Compound; Space group; System; Functional; Result
tantalum; Im-3m; tungsten replacing tantalum at the pure screw (1/2)⟨111⟩ dislocation, b = 1/2⟨111⟩, line direction ⟨111⟩, defect spacing of 8.5 Å along the line; DFT (PBEsol); "nearest-neighbor distance of W in the bulk 2.8 angstrom; q_Löwdin(W), bulk 0.12 e"
scandium trialuminide; Pm-3m; W substituting for Al at the (111) superlattice intrinsic stacking fault (SISF), 1/3[-1-12] translation across the fault plane; DFT (r2SCAN); "distance between tungsten and its closest atom, for W on the site nearest the fault plane 2.75 angstrom; net atomic charge of W from Bader analysis, far from the fault -2.06 e; W nearest-neighbour distance far from the fault plane 2.792 angstrom; relaxation volume far from the fault 2.0 Å³"